DFT results

cubic diamond (C), Pd(C) center, charge -2, spin 1, about C3v symmetry, nucleus: C with 3 C at 1.47 to 1.49 Å and 1 Pd at 1.88 Å, 1.88 Å from the atom with the most spin, mean of 3 alike by HSE → ¹³C hyperfine A-tensor eigenvalue closest to zero 1.37 MHz, principal ¹³C hyperfine coupling constant of intermediate magnitude 2.79 MHz, ¹³C hyperfine tensor eigenvalue with the largest absolute value 49.1 MHz, core-polarization correction to the ¹³C Fermi-contact hyperfine coupling -19.4 MHz